Computed values

Formula, Symmetry, System, Functional, Remark, Result
Br2N2NbSc, Pmm2, "2D sheet, 1 monolayer", PBE+D3(BJ), doubtful, IP 6.89 eV
Ag5Li2(100) surface, C2/m, 4.9 Å thin film, PBE, -, mean density of states in a window of roughly ±0.2 eV centred on EF 0.274 states/eV per atom
In5N2P3(11-20) surface, R3m, 5.8 Å thin film, r2SCAN, -, IP 5.17 eV
hessite (silver telluride), -, "(010)-oriented surface, 6.8 Å thin film", PBE, -, E_vac − E_CBM 4.03 eV